Simulation summary

Formula  Space group  System  Theory  Remark  Result  measured
Mg<sub>2</sub>Cd<sub>5</sub>STe<sub>6</sub>  R3m, #160  -  DFT-PBEsol  -  V/N 32.4 A^3/atom  -
Ag<sub>5</sub>Sn  R32, #155  (10-10)-plane biaxial strain: +2.4%  r²SCAN+D3(BJ)-ATM  -  V/N 18.4 A^3/atom  -
KAgZnSeS  P-1, #2  at the lattice parameters of KAgCdSeS  DD-r²SCANH  -  theoretical E<sub>g</sub> 3.51 eV  -
AlInF<sub>4</sub>  C2/c, #15  -  DFT (LDA)  -  formation energy per atom -3.12 eV/atom  -
Li<sub>2</sub>HgSiSe<sub>4</sub>  I-42m, #121  -  hybrid DFT (HSE06)  -  theoretical E<sub>g</sub> 2.22 eV  -
RhPt2Al3  P4/mmm  -  DFT (r2SCAN)  -  a-axis length 2.927 angstrom; lattice constant c 9.815 angstrom; mass density 11.33 g/cm3; mean nearest-neighbour distance 2.624 angstrom; avg. distance from Rh to its 14 NNs 2.771 angstrom  -
Pb<sub>2</sub>Zn<sub>2</sub>Se<sub>3</sub>Te  R3m, #160  -  hybrid DFT (HSE06)  -  V/N 31.9 A^3/atom  -
LiTiRhSn  F-43m, #216  -  DFT (r2SCAN)  -  formation energy per atom -0.73 eV/atom  -
RhPt<sub>2</sub>Zn  P4/mmm, #123  -  DFT-PBEsol  -  formation energy per atom -0.26 eV/atom  -
Ti<sub>3</sub>Si  Pm-3n, #223  -  optB86b-vdW  -  V/N 15.3 A^3/atom  -
Zr2CrMn2Fe  C2/m  -  SevenNet-0 (machine-learned potential)  -  incompressibility 150 GPa  -
SrMg2PtZn  I4mm  -  OFR2  -  formation energy per atom -0.50 eV/atom  -
Mg<sub>3</sub>PtPd<sub>2</sub>  P4/mmm, #123  -  r²SCAN+SOC  -  V/N 15.6 A^3/atom  -
rock-salt PbTe  Fm-3m, #225  -  hybrid DFT (HSE06)  -  theoretical smallest valence-to-conduction band gap at the same k-point 1.181 eV  smallest direct gap = 0.32 eV (rocksalt, 300 K, direct)
monoclinic CoAs<sub>2</sub>  -  uniaxial [010] strain of +1%  PET-OMat-S (machine-learned potential)  -  E(ε) − E(0) 1.249 meV atom⁻¹; longitudinal stress in uniaxial tension (+) or compression (−) 2.578 GPa  -
HfS3  P21/m  -  r²SCAN+D3(BJ)  -  V/N 20.4 A^3/atom  -
YScIn<sub>2</sub>N<sub>4</sub>  C2/m, #12  -  r²SCAN+D3(BJ)-ATM  without LO-TO splitting  top zone-centre optical mode 600 cm^-1  -
orthorhombic CdSO4  Pmn21, no. 31  on the lattice of MgSO4  DFT (r2SCAN)  -  theoretical smallest valence-to-conduction band gap at the same k-point 4.704 eV  -
ZrSe  P4/nmm, #129  -  WC  doubtful  Fermi velocity averaged over the Fermi surface 3.127 10⁵ m/s  -
Y3Zn2Ga  P4/mmm  -  PET-OMat-S (machine-learned potential)  -  isotropic shear modulus μ (Hill approximation) 30.74 GPa; E<sub>Hill</sub> 78.42 GPa; elastic stiffness constant C<sub>11</sub> 79.85 GPa; elastic stiffness constant C<sub>12</sub> 46.01 GPa; elastic stiffness constant C<sub>13</sub> 47.97 GPa; elastic stiffness constant C<sub>33</sub> 80.09 GPa  -
TaRh<sub>2</sub>Al<sub>3</sub>  P4mm, #99  -  rSCAN  doubtful: it includes the strain energy of another functional's geometry  formation energy per atom -0.73 eV/atom  -
La<sub>2</sub>Ag  I4/mmm, #139  -  WC  -  Fermi velocity averaged over the Fermi surface 2.739 10⁵ m/s  -
TiRe<sub>2</sub>Mo  Fm-3m, #225  -  DFT (r2SCAN)  -  density of electronic states g(E) within roughly 0.2 eV on either side of the Fermi level 0.328 states/eV per atom; Fermi velocity averaged over the Fermi surface 4.337 10⁵ m/s; orientationally averaged unscreened plasma frequency 3.943 eV; product of resistivity and electron mean free path, averaged over directions 19.16 10⁻¹⁶ Ω m²  -
Cr<sub>2</sub>Mn<sub>3</sub>Al  P4/mmm, #123  -  hybrid DFT (HSE06)  without LO-TO splitting  top zone-centre optical mode 442 cm^-1  -
V6RuMo  Amm2  -  DFT (r2SCAN)  -  λ<sub>ep</sub> 0.659; average distance an electron travels between collisions at 300 K 4.144 nm  -
Pt2AgZn  P4/mmm  -  DFT-PBEsol  -  formation energy per atom -0.28 eV/atom  -
PdNi2InSb  P3m1  -  DFT (r2SCAN)  without LO-TO splitting  top zone-centre optical mode 270 cm^-1  -
KAuS<sub>2</sub>  P4/mbm, #127  -  PET-OMat-S (machine-learned potential)  -  incompressibility 26 GPa  -
Fe2B  C2/m  -  r²SCAN+rVV10  -  net magnetic moment μ 1.53 μB per atom  Fe2B (CuAl2 type, I4/mcm): saturation moment per atom = 1.27 μB
CaMg<sub>2</sub>AsP  P3m1, #156  (1,1) superlattice  MGGAC  -  theoretical E<sub>g</sub> 2.18 eV  -
KGaSSe  C2/m, #12  -  SCAN+rVV10  -  theoretical smallest valence-to-conduction band gap at the same k-point 1.753 eV  -
Mg<sub>2</sub>Be<sub>2</sub>SSe<sub>3</sub>  P3m1, #156  -  PET-OMAD-S (machine-learned potential)  -  elastic stiffness constant C<sub>44</sub> 11.78 GPa; polycrystalline Poisson's ratio ν (Hill average) 0.342; longitudinal wave speed c<sub>L</sub> in a polycrystal 5.101 km s⁻¹; S-wave velocity of the polycrystalline material 2.498 km s⁻¹; elastic Debye temperature θ<sub>D</sub> 305.4 K  -